Computed values

According to r2SCAN+rVV10, Cd2BeS2Te in I-4m2 has an effective mass of electrons of 0.17 mₑ. At the DFT (r2SCAN) level, AuCu4Sb in F-43m (remark: doubtful) shows a wavenumber of the lowest-lying optical phonon at the Brillouin zone centre (negative if imaginary) of 21.83 cm-1. According to AM05, monoclinic MgIn₂Se₂Te₂ in No. 5 has an effective mass of electrons of 0.15 mₑ. According to AK13, rhombohedral Ba₂SrV₂O₈ in No. 166 has an effective mass of electrons of 3.13 mₑ.